Computed values

Formula & Symmetry & Method & Result & measured \\
\hline
orthorhombic Mn$_7$PoO$_{12}$ & Pmm2 & r2SCAN & density 6.15 g/cm³; energy above competing phases 78 meV/atom; cohesive energy 4.81 eV/atom; states at Fermi level 0.13 per eV per atom & - \\
orthorhombic Eu$_2$Al$_3$Sn$_3$ & Pmmm & r2SCAN & volume 23.4 Å³/atom & - \\
VO2(M1) & P21/c & r2SCAN+U+rVV10 & density 4.68 g/cm³; energy above competing phases -19 meV/atom & density 4.65 g/cm³ \\
monoclinic Gd$_2$MgMnO$_6$ & P2$_1$/c & PBE & formation energy -2.83 eV/atom & - \\
CsLiF2 & P4/nmm & r2SCAN+rVV10 & magnetic moment 0.00 μB/atom & - \\
EuBi2O4Br & P4/mmm & r2SCAN & largest atomic moment 6.00 μB; magnetisation 0.00 T; lead of parallel spins over the best other order -3 meV per magnetic atom & - \\
LaAlGe & Cmcm & r2SCAN & magnetic moment 0.00 μB/atom & - \\
monoclinic LaCrMoO$_6$ & C2/m & r2SCAN+U & density 5.54 g/cm³; energy above competing phases 34 meV/atom & - \\